Computed values

With RPBE, we obtain for Sc at the Σ17 (530)[001] symmetric tilt grain boundary in bcc Mo (one solute atom per 0.87 nm²) (remark: the same calculation in r2SCAN missed its lab check) a solute segregation energy to the lowest-energy site from a substitutional site in bulk Mo (negative if bound) of -0.45 eV.